Computed values

LAK predicts that Ir3CuAl4 (space group P4/mmm) (on the lattice of Co3CuAl4) has a density of states within about 0.2 eV of the Fermi energy of 0.168 states/eV per atom. HSEsol gives Hf2CTe (space group R-3m) a density of states within about 0.2 eV of the Fermi energy of 0.280 states/eV per atom and an average Fermi velocity of 3.920 10⁵ m/s. r²SCAN predicts that hexagonal PtSn (+0.8% biaxial strain in the (11-20) plane) has a density of states within about 0.2 eV of the Fermi energy of 0.353 states/eV per atom, an average Fermi velocity of 10.12 10⁵ m/s, an elastic strain energy of 1.593 meV atom⁻¹ and an average of the two in-plane principal stresses (tension taken as positive) of 1.537 GPa. HISS predicts that MgPd5Al4 (space group P4/mmm) has a density of states within about 0.2 eV of the Fermi energy of 0.281 states/eV per atom. PBEsol gives LaScPt2Zn (space group I-4m2) a density of states within about 0.2 eV of the Fermi energy of 0.704 states/eV per atom, a polycrystalline shear modulus in the Voigt-Reuss-Hill approximation of 19.99 GPa, a Hill-averaged Young's modulus of 56.63 GPa, a C11 of 131.0 GPa, a C12 of 100.9 GPa and a C13 of 94.38 GPa. MS1 predicts that ε1-Cu3Ge (+1% biaxial strain in the (010) plane) has a density of states within about 0.2 eV of the Fermi energy of 0.274 states/eV per atom. GAM predicts that CdZrNi2 (space group P4/mmm) has a density of states within about 0.2 eV of the Fermi energy of 0.772 states/eV per atom, an average Fermi velocity of 3.768 10⁵ m/s, a polycrystalline shear modulus in the Voigt-Reuss-Hill approximation of 51.43 GPa, a Hill-averaged Young's modulus of 132.1 GPa, a C11 of 146.6 GPa and a C12 of 91.30 GPa. AM05 predicts that Fe7Co (space group R-3m) has a density of states within about 0.2 eV of the Fermi energy of 0.769 states/eV per atom, a spin polarisation in the vicinity of the Fermi level of 20.05 % and a largest single-site spin moment (m_max) of 2.542 μB. mBEEF gives Ti2NbNi (space group P4/mmm) a density of states within about 0.2 eV of the Fermi energy of 0.997 states/eV per atom and an average Fermi velocity of 3.259 10⁵ m/s. SCAN gives BaAgO2 (space group Cmmm) (on the lattice of SrAgO2) a density of states within about 0.2 eV of the Fermi energy of 0.359 states/eV per atom. WC predicts that ordered Ta2W0.5Mo0.5 (space group P4/mmm) has a density of states within about 0.2 eV of the Fermi energy of 0.967 states/eV per atom. HSE06 gives TaGeSi (space group Fdd2) a density of states within about 0.2 eV of the Fermi energy of 0.195 states/eV per atom. PBEsol predicts that ordered Ca0.5Sr0.5SbAs (space group Pm) (on the lattice of BaSrSb2As2) (remark: doubtful) has a density of states within about 0.2 eV of the Fermi energy of 0.273 states/eV per atom. r²SCAN+SOC predicts that Ba2Cd2Au4ZnCu (space group C222) (on the lattice of Ba2Cd2Au4ZnAg) (remark: doubtful) has a density of states within about 0.2 eV of the Fermi energy of 0.382 states/eV per atom. PBEsol predicts that Zr4RhCu (space group Cmmm) (on the lattice of Ti4RhCu) has a density of states within about 0.2 eV of the Fermi energy of 0.441 states/eV per atom. PBEsol predicts that Sc3Au2Sn3 (space group P-62m) has a density of states within about 0.2 eV of the Fermi energy of 0.549 states/eV per atom, a polycrystalline shear modulus in the Voigt-Reuss-Hill approximation of 47.58 GPa, a Hill-averaged Young's modulus of 121.8 GPa, a C11 of 159.3 GPa, a C12 of 60.97 GPa and a C13 of 69.78 GPa.